DFT results

Crystal  System  Method  Remark  Surface stress σs parallel to the 5.11 Å side of the cell (+ tensile, − compressive) [N/m]  Surface stress component perpendicular to the 5.11 Å axis (positive in tension) [N/m]  Magnitude of the surface shear stress along the 5.11 Å cell edge [N/m]
substrate-free Hf₀.₅Zr₀.₅O₂ film 4 cation layers thick, cut parallel to the (001) plane of the monoclinic P21/c crystal  Hf and Zr in alternate planes, bare  r2SCAN+rVV10  not checked against measurements  2.86  4.16  5.53